DFT results

Q: What does LAK give for Sb2Se3 [Pnnm]?
A: The calculated band gap is 0.6 eV.
Experimentally, Sb2Se3 (orthorhombic, Pnma) has a band gap of 1.2 eV (0 K, approximate).

Q: What does PET-OMat-S (machine-learned potential) give for InLi3O2 [R-3m] (at 7.5 gigapascals)?
A: The lowest optical phonon at the zone centre (negative if imaginary) is -119.9 cm⁻¹.